DFT results

| formula | space group | case | method | remark | result |
|---|---|---|---|---|---|
| HfFeSi | Pnma | neutral Fe vacancy, Fe-rich growth conditions | r2SCAN | - | unrelaxed E_form 2.17 eV; total magnetic moment change ΔM -2.2 μB |
| IGZO | P2/m | O vacancy paired with H in an interstitial position, compositionally ordered alloy | PBE0 | v_O–H_i(+3) may not be converged | association energy (isolated defects minus complex) for (V_{O}–H_{i}) (q = +3) formed from V_{O} (q = +2) + H_{i} (q = +1) -0.32 eV |
| (100)-oriented Bi2IrO6 surface | Pc | half a layer of O termination above Bi | r2SCAN | - | work function Φ 5.09 eV |
| Bi(BF4)3 | P6_3/m | H in an interstitial position | DD-RSH-CAM | - | charge-state transition level (1+/1-) referenced to the VBM 8.13 eV; charge-state transition level (1+/1-) under the CBM 3.54 eV |
| (110)-oriented WRu3 surface | Pm-3m | 2 Ru termination above WRu and, on the other side, WRu termination above 2 Ru | r2SCAN | - | avg. surface energy γs 3.05 J/m2; half the trace of the mean surface stress tensor (tensile positive) 2.5 N/m |
| diamond (carbon) | - | I at a substitutional site, Δμ at the growth limit of lowest defect ΔHf | r²SCAN with HSE06 band edges | - | energy of formation for net charge +3 with the electron chemical potential at the VBM 19.01 eV; energy of formation for net charge +2 with the electron chemical potential at the VBM 19.80 eV; energy of formation for net charge +1 with the electron chemical potential at the VBM 21.81 eV; energy of formation for net charge 0 with the electron chemical potential at the VBM 25.43 eV; energy of formation for net charge -1 with the electron chemical potential at the VBM 30.04 eV |
| AgSnO(AsO4) | C2/c | (110)-oriented surface, O termination above AgOAs, from the bulk band edges | HSE06 | - | E_vac − E_CBM 5.55 eV |
| alpha-strontium metasilicate | - | Li at the Sr position, on the 8f position with (x, y, z) = (0.09, 0.24, 0.5) | r²SCAN with HSE06 band edges | further charges may be stable | ZPL energy for electron capture by the 0 charge state 4.51 eV; lattice relaxation energy for electron capture by the 0 charge state 1.35 eV; mean energy of the phonons coupled to electron capture by a center of charge 0 75 meV; S (Huang–Rhys, lower bound) for e⁻ capture at q = 0 18.1; classical barrier for electron capture by multiphonon emission at a center of charge 0 1.86 eV; peak emission energy Eem for electron capture at charge 0 (if radiative) 3.16 eV |